wz-AlN:Mg,Ti with 8.33% Mg and 8.33% Ti as percentages of all cation sites, (0001)-oriented film at +1% biaxial strain, single Al40Mg4Ti4N48 special quasirandom structure, monodomain by r²SCAN (remark: the same calculation in r2SCAN+rVV10 missed its lab check) => piezoelectric constant d33,f of a clamped film (along its normal) 7.12 pm/V